Simulation summary

Compound & Space group & Case & Functional & Remark & Result \\
\hline
nickel monosilicide (NiSi) & No. 62 & one excess Cl atom, having taken the site of one Si, which it pushed off & r²SCAN & another form has nearly the same energy & point-defect relaxation volume from a 192-site supercell calculation 27.3 Å³; separation between the defect atom and its nearest Ni neighbour 2.23 angstrom; Q_Bader(Cl), defect atom -0.61 e \\
HfSiO4 & I41/amd & Al on Si's site next to interstitial H, in its lowest form at each charge & DD-r2SCAN & not checked against measurements & relaxation volume ΔV_rel of the 0 charge state 5.5 Å³; dE_f/dε for biaxial strain in the (001) plane, tension positive, q = 0 -70 meV/%; lowest slope of formation energy vs. tensile strain among defect orientations, uniaxial stress along [100], charge 0 -64 meV/%; dE_f/dε for uniaxial stress ∥ [100] (ε > 0 in tension, q = 0, max. over orientations) -2 meV/% \\
4H-carborundum & - & Ga-S pair (Ga_Si–S_C), in its lowest form at each charge & r²SCAN & not checked against measurements & relaxation volume ΔV_rel of the 0 charge state 14.1 Å³; dE_f/dε for biaxial strain in the (001) plane, tension positive, q = 0 -398 meV/%; lowest slope of formation energy vs. tensile strain among defect orientations, uniaxial stress along [100], charge 0 -164 meV/%; dE_f/dε for uniaxial stress ∥ [100] (ε > 0 in tension, q = 0, max. over orientations) -150 meV/% \\
gallium(III) nitride (GaN) & - & Be-P pair (Be_Ga–P_N), in its lowest form at each charge & DD-r2SCAN & not checked against measurements & defect relaxation volume in charge state -1 at E_F = E_VBM 7.1 Å³; charge-state -1 relaxation volume, Fermi level pinned to the conduction band edge 1.1 Å³; slope of defect formation energy vs. (001) biaxial tensile strain, charge state -1, Fermi level at VBM -112 meV/%; strain derivative of the defect formation energy for uniaxial stress along [100] (tensile strain positive), charge state -1, E_F at the VBM, minimum over defect orientations -48 meV/%; maximum strain derivative of the defect formation energy over orientations, uniaxial tension along [100], charge state -1, Fermi level at the VBM -17 meV/% \\
elemental silicon (Si) & - & S-Se pair (S_Si–Se_Si), in its lowest form at each charge & r²SCAN & - & relaxation volume ΔV_rel of the 0 charge state 3.4 Å³; dE_f/dε for biaxial strain in the (001) plane, tension positive, q = 0 -26 meV/%; lowest slope of formation energy vs. tensile strain among defect orientations, uniaxial stress along [110], charge 0 -33 meV/%; dE_f/dε for uniaxial stress ∥ [110] (ε > 0 in tension, q = 0, max. over orientations) 8 meV/% \\
α-aluminium oxide & No. 167 & In-for-Al substitution (In_Al), in its lowest form at each charge & DD-r2SCAN & not checked against measurements & relaxation volume ΔV_rel of the 0 charge state 9.9 Å³; dE_f/dε for biaxial strain in the (001) plane, tension positive, q = 0 -304 meV/%; strain coefficient of the formation energy for uniaxial stress along [100], tension positive, charge state q = 0 -107 meV/% \\
baddeleyite-type hafnium dioxide & - & In-In pair (In_Hf–In_Hf), in its lowest form at each charge & r²SCAN & the pair may not be bound; not checked against measurements & defect relaxation volume in charge state -2 at E_F = E_VBM 8.9 Å³; charge-state -2 relaxation volume, Fermi level pinned to the conduction band edge 7.1 Å³; slope of defect formation energy vs. (001) biaxial tensile strain, charge state -2, Fermi level at VBM -156 meV/%; first derivative of the defect formation energy with respect to tensile strain, [100] uniaxial stress, q = -2, Fermi level pinned at the top of the valence band -120 meV/% \\
hexagonal germanium oxide & - & Pd in an interstitial position (Pdᵢ), in the lowest form on its migration path & PBEsol & a rival form or path lies close; not checked against measurements & defect relaxation volume in charge state +2 at E_F = E_VBM 6.6 Å³; charge-state +2 relaxation volume, Fermi level pinned to the conduction band edge 16.6 Å³ \\
NbC & Fm-3m & B trapped at a vacancy of Nb, B next to 3 C & r²SCAN & rough, from a coarse k-mesh & V_rel -1.8 Å³ \\
ordered Hf₀.₅Zr₀.₅O₂ & No. 7 & Si-Ta pair (Si_Hf–Ta_Hf), an ordered alloy, in its lowest form at each charge & HSE06 & not checked against measurements & defect relaxation volume in charge state +1 at E_F = E_VBM -2.2 Å³; charge-state +1 relaxation volume, Fermi level pinned to the conduction band edge -0.5 Å³; slope of defect formation energy vs. (001) biaxial tensile strain, charge state +1, Fermi level at VBM -57 meV/%; first derivative of the defect formation energy with respect to tensile strain, [100] uniaxial stress, q = +1, Fermi level pinned at the top of the valence band -96 meV/% \\
MgO & Fm-3m & vanadium (V, which isn't a vacancy) on Mg's site, in its lowest form at each charge & r²SCAN & not checked against measurements & defect relaxation volume in charge state +1 at E_F = E_VBM 0.5 Å³; charge-state +1 relaxation volume, Fermi level pinned to the conduction band edge 10.3 Å³ \\
cubic Y2O3 & Ia-3 & Ge on Y's site next to Hf on Y's site, in its lowest form at each charge & HSE06 & not checked against measurements & defect relaxation volume in charge state -1 at E_F = E_VBM 0.9 Å³; charge-state -1 relaxation volume, Fermi level pinned to the conduction band edge -3.7 Å³ \\